Computed values

Formula, Method, E_form of a 5 nm particle from MLFF-relaxed slabs not re-relaxed in DFT [eV/atom]
zincblende zinc(II) oxide, "r²SCAN, with faces that a learned potential relaxed and DFT didn't", -1.499